{"compound": "(110) surface of diamond covered with hydrogen except at the reaction site", "system": "reaction C2H4(g) → C2H4* (addition to dangling bonds; one C atom bonds to each site) at two top atoms that face each other across a trough (bare C and bare C), 1.07 nm² cell", "method": "transition-state theory on RPBE//r2SCAN+rVV10", "remark": "r2SCAN+rVV10 missed its lab check on barriers", "log rate (base 10, s⁻¹ per free site) with the gas at 1 Torr as the initial state, at 700 °C": -3.3, "log rate (base 10, s⁻¹ per free site) with the gas at 1 Torr as the initial state, at 900 °C": -2.3, "log rate (base 10, s⁻¹ per free site) with the gas at 1 Torr as the initial state, at 1100 °C": -1.6}
{"compound": "4H-SiC(11-20) passivated with hydrogen except at the sites involved", "system": "reaction GeH4(g) → GeH3* + H* (dissociative adsorption; GeH3 goes to the C atom and H to the Si atom) at two bonded surface atoms (bare Si and bare C), 1.07 nm² cell", "method": "transition-state theory on rev-vdW-DF2//r2SCAN+rVV10", "remark": "r2SCAN+rVV10 missed its lab check on barriers", "lg(r/s⁻¹) per vacant site for reaction from the gas phase at 1100 °C and 1 Torr": 2.8, "lg(r/s⁻¹) per vacant site for reaction from the gas phase at 1350 °C and 1 Torr": 2.9, "lg(r/s⁻¹) per vacant site for reaction from the gas phase at 1600 °C and 1 Torr": 3.0}